| Compound | Space group | Case | Method | Defect formation energy [eV] |
|---|---|---|---|---|
| GaLaO₃ | Imma | V_La⁰, 30-atom cell, μi = μi(pure element) | DFT-r2SCAN | 13.67 |
| ordered Zr₀.₅Ti₀.₅N | P4/mmm | V_Ti⁰, 32-atom cell, μi = μi(pure element) | PET-MAD-S 1.6 (machine-learned potential) | 2.38 |